DFT results

Eu$_4$SSe$_2$Te (Cmmm) by SevenNet-0 (machine-learned potential) => G$_{VRH}$ 23.80 GPa, Hill-averaged Young's modulus 59.38 GPa, ν (Hill average) 0.247, polycrystalline longitudinal elastic wave velocity v$_l$ 3.311 km/s, v$_t$ (polycrystal) 1.919 km/s, Debye temperature from elastic constants 204.7 K
Li3InAg2At6 (P31m) by PBEsol (remark: doubtful) => CBM effective mass 0.42 mₑ
TlMgScCl6 (P312) by LDA => cell volume per atom 26.0 Å3/atom
InGa$_2$AlSb$_4$ (P3m1) by r2SCAN => softest optical mode frequency at q = 0 (negative if unstable) 32.59 1/cm, Tr(κ$_L$)/3 at 300 K 15.97 W/m·K, κ$_L$ (⊥ c, 300 K) 18.05 W/m·K, Tr(κ$_L$)/3 at 300 K with zero isotopic mass variance 16.19 W/m·K
MgCd6SeTe6 (R3m) by r²SCAN0 => cell volume per atom 33.6 Å3/atom
TiGeO$_4$ (I$\bar{4}$m2) by PET-OMat-S (machine-learned potential) => cell volume per atom 11.4 Å3/atom
RaAlInTe$_4$ (I222), uniaxial strain ε = -1.2% along [100] by HSE06 => cell volume per atom 38.4 Å3/atom
Sr$_2$Ca$_4$TeSe$_5$ (C2) by evGW0@r²SCAN => computed E$_{gap}$ 3.76 eV
Mn$_2$FeAl (P4/mmm) by r2SCAN (remark: doubtful: it relaxed to a cell whose proportions differ from the given one's by over 8%) => polycrystalline longitudinal elastic wave velocity v$_l$ 6.189 km/s, v$_t$ (polycrystal) 3.511 km/s, Debye temperature from elastic constants 489.3 K
La2InS4Cl (C2/m) by WC => cell volume per atom 23.0 Å3/atom
Hf$_2$N (P4$_2$/mnm) by PET-MAD-S 1.6 (machine-learned potential) => cell volume per atom 15.3 Å3/atom
SnSiGe2 (Pmm2) by r2SCAN => a 4.114 angstrom, b-axis lattice constant 4.135 angstrom, unit-cell parameter c 5.866 angstrom, theoretical density 4.859 g/cm3, mean nearest-neighbour (NN) spacing 2.493 angstrom
HfNbPd (P4/nmm), using the HfNbAg cell parameters by r2SCAN => resistivity ρ at 300 K 32.7 micro-ohm cm
Au$_3$VTe$_4$ (P$\bar{4}$3m) by PET-MAD-S 1.6 (machine-learned potential) => G$_{VRH}$ 11.07 GPa, Hill-averaged Young's modulus 29.85 GPa, elastic stiffness coefficient c$_{11}$ 45.83 GPa, elastic stiffness coefficient c$_{12}$ 26.48 GPa, elastic stiffness coefficient c$_{44}$ 12.10 GPa, ν (Hill average) 0.349
Mg4SnZnO6 (C2/m) by CAM-B3LYP => computed E$_{gap}$ 4.81 eV
HfTa$_2$S$_4$Se$_2$ (P$\bar{3}$m1) by HSE12s => computed E$_{gap}$ 0.00 eV